First-principles data

formula	symmetry	theory	result
Ba2Zn4In3Ga	P-4m2	r2SCAN	minimum Zn–Ga interatomic distance 2.75 Å; minimum Zn–In interatomic distance 2.75 Å; minimum Ba–Zn interatomic distance 3.56 Å
RbNaLaBr5	C2/c	r2SCAN+rVV10	minimum Na–Br interatomic distance 2.76 Å; minimum La–Br interatomic distance 2.91 Å; minimum Rb–Br interatomic distance 3.35 Å
Sr2Ca2Pd3	C2/m	r2SCAN	smallest palladium–palladium separation d_min 2.87 Å; minimum Ca–Pd interatomic distance 2.89 Å; minimum Sr–Pd interatomic distance 2.94 Å
C8H8Cu2N8	P21/c	r2SCAN+rVV10	minimum C–H interatomic distance 1.08 Å; minimum C–N interatomic distance 1.17 Å; minimum Cu–C interatomic distance 1.85 Å
ScPd6Cu	Fm-3m	r2SCAN	minimum Pd–Cu interatomic distance 2.77 Å; minimum Sc–Pd interatomic distance 2.77 Å
Hg2P3Br	Pbcn	r2SCAN	smallest phosphorus–phosphorus separation d_min 2.20 Å; minimum Hg–P interatomic distance 2.45 Å; minimum Hg–Br interatomic distance 3.21 Å
austenite Mn2NiGa	-	r2SCAN	minimum Mn–Ga interatomic distance 2.56 Å; smallest manganese–manganese separation d_min 2.56 Å; minimum Mn–Ni interatomic distance 2.56 Å
CrSnS2	Cm	r2SCAN+rVV10	minimum Cr–S interatomic distance 2.37 Å; minimum Sn–S interatomic distance 2.63 Å
Mg3In2I8	C2/m	r2SCAN+rVV10	minimum Mg–I interatomic distance 2.87 Å; minimum In–I interatomic distance 3.42 Å
Ca2PtCu3Ge4	P-4m2	r2SCAN	minimum Cu–Ge interatomic distance 2.38 Å; minimum Pt–Ge interatomic distance 2.49 Å; minimum Ca–Ge interatomic distance 3.19 Å
Cs3Pb2I2Cl5	I4/mmm	r2SCAN+rVV10	minimum Pb–Cl interatomic distance 2.82 Å; minimum Pb–I interatomic distance 3.18 Å; minimum Cs–Cl interatomic distance 3.73 Å
RbCoPaS3	Cmcm	r2SCAN	minimum Co–S interatomic distance 2.28 Å; minimum Pa–S interatomic distance 2.69 Å; minimum Rb–S interatomic distance 3.32 Å
CsBiMgF6	Imma	r2SCAN	minimum Mg–F interatomic distance 1.91 Å; minimum Bi–F interatomic distance 2.26 Å; minimum Cs–F interatomic distance 3.19 Å
Sr2ZnIn3	Pmm2	r2SCAN	minimum Zn–In interatomic distance 2.73 Å; smallest indium–indium separation d_min 2.89 Å; minimum Sr–In interatomic distance 3.41 Å; minimum Sr–Zn interatomic distance 3.46 Å
CsAuBi2	P2/m	r2SCAN+rVV10	minimum Au–Bi interatomic distance 2.81 Å; minimum Cs–Au interatomic distance 3.48 Å
K2NaNpO4	P2/m	r2SCAN+U	minimum Np–O interatomic distance 1.98 Å; minimum Na–O interatomic distance 2.39 Å; minimum K–O interatomic distance 2.64 Å
ZrTiNb14	Cmmm	r2SCAN	smallest niobium–niobium separation d_min 2.77 Å; minimum Ti–Nb interatomic distance 2.89 Å; minimum Zr–Nb interatomic distance 2.89 Å
CsRb4KSb2	P-6m2	r2SCAN+rVV10	minimum Cs–Sb interatomic distance 3.66 Å; minimum K–Sb interatomic distance 3.66 Å; smallest rubidium–rubidium separation d_min 3.66 Å; minimum Rb–Sb interatomic distance 3.69 Å
Zr4AgZn	P4/mmm	r2SCAN	minimum Zr–Zn interatomic distance 2.91 Å; minimum Zr–Ag interatomic distance 3.03 Å
Sm4MgRh	F-43m	r2SCAN	minimum Sm–Rh interatomic distance 2.86 Å; smallest magnesium–magnesium separation d_min 3.11 Å; minimum Sm–Mg interatomic distance 3.38 Å
C19H20O4	P1	r2SCAN+rVV10	minimum C–H interatomic distance 1.08 Å; minimum C–O interatomic distance 1.20 Å; smallest carbon–carbon separation d_min 1.33 Å
K3NaIn2Br6	C2/m	r2SCAN+rVV10	minimum Na–Br interatomic distance 3.07 Å; minimum K–Br interatomic distance 3.20 Å; minimum In–Br interatomic distance 3.26 Å
Rb2PuF7	C2/c	r2SCAN+U	minimum Pu–F interatomic distance 2.13 Å; minimum Rb–F interatomic distance 2.79 Å
TiRuOsGe	F-43m	r2SCAN	minimum Ru–Ge interatomic distance 2.63 Å; minimum Ti–Os interatomic distance 2.63 Å; minimum Ti–Ru interatomic distance 2.63 Å